MACE-MPA-0 (machine-learned potential) gives Ge$_{3}$SiZr$_{8}$ (P422, #89) a Voigt–Reuss–Hill shear modulus of 75.03 GPa, an isotropic Young's modulus in the Voigt–Reuss–Hill (VRH) scheme of 185.1 GPa, a largest normal-mode wavenumber at the simulation cell's Brillouin-zone center of 228.8 cm^-1, an energy of mixing ΔE$_{mix}$ (reference states: Zr$_{2}$Si and Zr$_{2}$Ge, both in space group I4/mcm) of 2.374 meV atom⁻¹, a polycrystalline Poisson's ratio ν (Hill average) of 0.234 and an aggregate compressional wave velocity V$_{P}$ of 5.647 km/s.